Calculated properties

According to rev-vdW-DF2, the orthorhombic CoNiGe2 (010) surface in Pmc21, #26 (6.0 Å thick film) (remark: doubtful: it includes the strain energy of another functional's geometry) has a surface energy γ of 2.04 J m⁻². At the DFT-r2SCAN level, the (110) surface of LiBi in P4/mmm (9.4 Å film) (remark: doubtful: it includes the strain energy of another functional's geometry) shows a surface energy γ of 0.43 J m⁻². At the PET-MAD-S 1.6 (machine-learned potential) level, the WC-type niobium mononitride (11-20) surface (8.8 Å thick film) shows a surface energy γ of 3.31 J m⁻². According to DFT-r2SCAN, the (001) surface of beta-Sn in I41/amd (8.7 Å film) has a surface energy γ of 0.61 J m⁻². In the lab, Sn (I41/amd) shows a mean surface energy of 0.685 J/m² (at the melting point). According to DFT-PBEsol, a (110) slab of cubic Co (cobalt metal) in Fm-3m, #225 (13.7 Å thick film) (remark: doubtful: it includes the strain energy of another functional's geometry) has a surface energy γ of 2.87 J m⁻². As measured, Co (Fm-3m) has a mean surface energy of 2.282 J/m² (high temperature, near melting point). At the DFT-PBE level, the (010) surface of WMoGeSi3 in Amm2 (9.1 Å film) (remark: doubtful: it includes the strain energy of another functional's geometry) shows a surface energy γ of 2.06 J m⁻². At the vdW-DF-cx level, the orthorhombic CoAuSi2 (100) surface in Pmn21, #31 (3.5 Å thick film) (remark: doubtful: it includes the strain energy of another functional's geometry) shows a surface energy γ of 1.70 J m⁻². According to DFT-PBEsol, the orthorhombic ordered Hf0.5Ti0.5GeSi (110) surface in F222, #22 (4.3 Å thick film) has a surface energy γ of 1.90 J m⁻². At the DFT-PBE level, the trigonal InAlCO (11-20) surface in P3m1, #156 (3.4 Å thick film) (remark: doubtful: it includes the strain energy of another functional's geometry) shows a surface energy γ of 1.04 J m⁻². According to PET-OMat-S+D3(BJ) (machine-learned potential), a (010) slab of orthorhombic GaNbO4 (gallium orthoniobate) in Cmmm, #65 (10.0 Å thick film) has a surface energy γ of 0.58 J m⁻². At the PET-OMAD-S (machine-learned potential) level, the rhombohedral PbSiGe2 (11-20) surface in R3m, #160 (10.4 Å thick film) shows a surface energy γ of 0.69 J m⁻². According to PBE+D3(BJ), the wurtzite cadmium(II) telluride (11-20) surface (4.7 Å thick film) (remark: doubtful: it includes the strain energy of another functional's geometry) has a surface energy γ of 0.30 J m⁻².